Computed values

[SevenNet-l3i5 (machine-learned potential)] Pd₃Ti₃GeSi₂ (Imm2): formation energy = -0.64 eV per atom
[r2SCAN+rVV10] K2NiF4-type Ca2SiO4 (I4/mmm), Ni substituting for Ca, 25% Ni: net spin moment of the cell = 2 μB, largest spin moment on one atom = 1.601 μB